Simulation summary

formula & symmetry & case & theory & remark & result \\
\hline
Hf2InC MAX phase & P63/mmc & neutral C vacancy, 32-atom cell, from the pure elements & r²SCAN & - & defect formation enthalpy ΔH$_{f}$ 3.82 eV \\
Li$_{2}$ZrF$_{6}$ (10$\bar{1}$1) & P$\bar{3}$1m & film 9.5 angstroms in thickness & GGA-PBEsol & - & theoretical energy band gap 6.35 eV \\
Pd$_{3}$Bi & Pmma & P$_{\mathrm{Bi}}$ (site 2 of 2), substituted fraction x = 1/8 & rMS-RPBEl & - & average DOS within approximately ±0.4 eV of the Fermi level 0.545 states/eV per atom \\
ZrNbN & P4/nmm & (101) surface, 9.1 Å film & vdW-DF3-opt1 & doubtful: it includes the strain energy of another functional's geometry & specific surface energy 2.80 J/m^2 \\
Ni & R$\bar{3}$m & V$_{\mathrm{Ni}}^{0}$ (site 1 of 2), 27 atoms per supercell & GGA-PBEsol & doubtful: it relaxed to a cell whose proportions differ from the given one's by over 8% & average DOS within approximately ±0.4 eV of the Fermi level 1.571 states/eV per atom; spin polarisation near the Fermi level -68.57 %; net spin magnetic moment per cell 17.04 μB; highest spin magnetic moment among all atomic sites 0.710 μB \\
LaAg$_{2}$Sn$_{2}$ & I4/mmm & V$_{\mathrm{Sn}}^{0}$, 25 atoms per supercell & HISS & - & average DOS within approximately ±0.4 eV of the Fermi level 0.285 states/eV per atom \\
MgHfNiCu & F$\bar{4}$3m & Cd$_{\mathrm{Cu}}$, substituted fraction x = 1/8 & r²SCAN & - & average DOS within approximately ±0.4 eV of the Fermi level 0.608 states/eV per atom \\
Y2Cr2CSi2 & C2/m & neutral Cr-on-Y antisite, 28-atom cell, from the pure elements & r²SCAN & doubtful: the cells may be in different spin or electronic states, so their differences needn't come from the stated change & defect formation enthalpy ΔH$_{f}$ 2.15 eV \\